{"formula": "a free-standing (110) film of 6 cation layers cut from tetragonal (P42/nmc) ZrO2", "case": "indexed on a 3.6 × 3.6 × 5.2 Å cell, with 2 NH3 taken up on each face per 26 Å² cell", "xc": "HSE06 on r²SCAN+rVV10 geometries", "remark": "not checked against measurements; the bare film is only metastable; it may have no barrier to the lower form; only metastable", "energy of adsorption on the initially bare film, per NH3 (negative when energetically favoured) [eV]": -0.666}
{"formula": "freestanding Hf0.5Zr0.5O2 membrane with (101) faces and 8 cation layers, derived from the polar oIII polymorph (Pca2_1)", "case": "polar axis c, Hf and Zr in alternate planes, with 3 NH3 taken up on each face per 37 Å² cell", "xc": "r²SCAN+rVV10", "remark": "not checked against measurements; includes the effect of the field from its faces' net charge; the bare film is only metastable; it may have no barrier to the lower form; only metastable", "energy of adsorption on the initially bare film, per NH3 (negative when energetically favoured) [eV]": -1.190}